Computed values

| formula | system | theory | remark | thermochemical threshold energy at 0 K [eV] |
|---|---|---|---|---|
| reaction Zn(NH2)(g) + e⁻ → Zn⁺(g) + NH2⁻(g) + e⁻ | - | B2GP-PLYP-D3(BJ)//ωB97X-D3(BJ) | not checked against measurements | 9.67 |
| gas-phase ion-pair formation e⁻ + MeNO2 → NO2⁻ + CH3⁺ + e⁻ | parent molecule: nitromethane | CCSD(T)//ωB97X-D3(BJ) | not checked against measurements | 10.09 |
| the gas-phase dissociative electron attachment e⁻ + ReF4 → ReF3⁻ + F | - | CCSD(T)//ωB97X-D3(BJ) | not checked against measurements | 2.64 |
| Al(NH2) + F⁻ channel of DEA to gaseous AlF(NH2) | - | B2GP-PLYP-D3(BJ)//ωB97X-D3(BJ) | not checked against measurements | 1.59 |
| RuO2 + I⁻ channel of DEA to gaseous RuO2I | - | PBE0-D3(BJ)//ωB97X-D3(BJ) | not checked against measurements | -0.61 |
| gas-phase dissociative ionization e⁻ + WO(OMe)2 → W(OMe)2 + O⁺ + 2 e⁻ | - | r²SCAN-D4//ωB97X-D3(BJ) | not checked against measurements; a ground state's spin is unsure | 21.51 |
| the gas-phase ion-pair formation e⁻ + SnFBr3 → SnFBr2⁺ + Br⁻ + e⁻ | - | ωB97M-V//ωB97X-D3(BJ) | not checked against measurements | 8.37 |
| gas-phase DEA reaction SnCl2(CO) + e⁻ → SnCl(CO)⁻ + Cl | - | CCSD(T)//ωB97X-D3(BJ) | not checked against measurements | 2.44 |
| gas-phase dissociative electron attachment e⁻ + SiCl2(OtBu) → SiCl(OtBu)⁻ + Cl | - | PBE0-D3(BJ)//ωB97X-D3(BJ) | not checked against measurements | 2.39 |
| process InFCl(g) + e⁻ → InCl(g) + F⁺(g) + 2e⁻ | - | ωB97M-V//ωB97X-D3(BJ) | not checked against measurements | 20.13 |
| gas-phase DEA reaction RhCl(CO)2 + e⁻ → Rh(CO)2⁻ + Cl | - | r²SCAN-D4//ωB97X-D3(BJ) | not checked against measurements | 1.59 |
| gas-phase dissociative ionization e⁻ + Se(vinyl)Cl → Se(vinyl)⁺ (rearranged) + Cl + 2 e⁻ | - | B2GP-PLYP-D3(BJ)//ωB97X-D3(BJ) | not checked against measurements; a ground state's spin is unsure | 10.93 |
| the gas-phase dissociative electron attachment e⁻ + GeMeF → GeF⁻ + CH3 | - | CCSD(T)//ωB97X-D3(BJ) | not checked against measurements | 1.82 |
| gas-phase dissociative ionization e⁻ + ZnMe(iPr) → Zn(iPr)⁺ + CH3 + 2 e⁻ | - | ωB97M-V//ωB97X-D3(BJ) | not checked against measurements | 9.80 |
| the gas-phase dissociative ionization e⁻ + CH2Cl → CHCl + H⁺ + 2 e⁻ | - | PBE0-D3(BJ)//ωB97X-D3(BJ) | not checked against measurements; a ground state's spin is unsure | 18.14 |
| the gas-phase dissociative ionization e⁻ + AlH2(nBu) → AlH(nBu)⁺ + H + 2 e⁻ | - | CCSD(T)//ωB97X-D3(BJ) | not checked against measurements | 9.58 |